Simulation summary

We ran r²SCAN on LiCaCuSiS4 (space group P31) and found that its total magnetic moment per atom is 0.00 μB per atom.
When LiMgPt (space group Cmcm) is calculated with GGA-PBEsol, the total magnetic moment per atom is 0.00 μB per atom.
We ran r2SCAN+rVV10 on CdPbSiS$_4$ (space group Ama2) and found that its total magnetic moment per atom is 0.00 μB per atom.
When Cu$_2$SiO$_3$ (space group Cmc2$_1$) is calculated with HSE, the total magnetic moment per atom is 0.00 μB per atom.
We ran r²SCAN on Sr$_2$BaPN (space group P6$_3$/mmc) and found that its total magnetic moment per atom is 0.00 μB per atom.
We ran r²SCAN on Na2AgPS4 (space group P21) and found that its total magnetic moment per atom is 0.00 μB per atom.
We ran HSE06+D3 on SiS$_2$F$_{12}$ (space group Pnnm) and found that its total magnetic moment per atom is 0.00 μB per atom.
When Ni$_4$Pr$_3$Ca (space group P-6m2) is calculated with r²SCAN (remark: 4f moments left out; the magnetic order is undecided), the total magnetic moment per atom is 0.00 μB per atom.
We ran r²SCAN on Be$_4$Zn$_5$MgS$_{10}$ (space group Cm) and found that its total magnetic moment per atom is 0.00 μB per atom.
We ran r²SCAN on Mo$_2$WZn$_2$O$_8$ (space group Cmc2$_1$) and found that its total magnetic moment per atom is 0.00 μB per atom.
We ran r2SCAN+rVV10 on KSbO3 (space group R-3) and found that its total magnetic moment per atom is 0.00 μB per atom.
When Sr2LaTi3O9 (space group P-3c1) is calculated with r²SCAN, the total magnetic moment per atom is 0.00 μB per atom.
When MgMo$_2$OHTe$_4$Cl (space group P3m1) is calculated with HSE06+D3, the total magnetic moment per atom is 0.00 μB per atom.
We ran r²SCAN on PaAu2Sn (space group I4/mmm) and found that its total magnetic moment per atom is 0.00 μB per atom.
We ran r2SCAN+U on Ca2FeMo3O12 (space group I41/a) and found that its total magnetic moment per atom is 0.00 μB per atom.
We ran r²SCAN on TiMgDy$_2$O$_6$ (space group R3m) (remark: 4f moments left out) and found that its total magnetic moment per atom is 0.00 μB per atom.